formula, symmetry, system, theory, remark, E_form [eV]
HfCu4Al, F-43m, "neutral Cu-on-Hf antisite, 48-atom cell, from the pure elements", OFR2, doubtful: it includes the strain energy of another functional's geometry, 0.5
Ti3VC3, Cmcm, "neutral Ti vacancy (site 2 of 2), 28-atom cell, from the pure elements", PET-OMat-S (machine-learned potential), -, 6.5
AlB2-type molybdenum diboride, -, "neutral V_Mo defect, molybdenum-rich, 24 atoms/cell", r2SCAN+rVV10, doubtful: it includes the strain energy of another functional's geometry, 0.1
TlCdSbBr6, P312, "neutral Br vacancy, 27-atom cell, from the pure elements", PET-OMat-S (machine-learned potential), -, 2.2
PtAu2Zn intermetallic, #123, "neutral Zn_Pt defect, 32-atom host supercell, chemical potentials taken from the elemental phases", DFT-r2SCAN, doubtful, 0.4
Y2MnPt3Al4 intermetallic, #115, "neutral V_Pt defect (5-fold site), 30-atom host supercell, chemical potentials taken from the elemental phases", DFT-r2SCAN, -, 3.3
GeRh2SiSr, #107, "neutral V_Si defect, 25-atom host supercell, chemical potentials taken from the elemental phases", DFT-r2SCAN, -, 3.2
Cd2In2O5, R3m, "neutral O vacancy (site 4 of 5), 36-atom cell, from the pure elements", DFT-r2SCAN, -, 2.8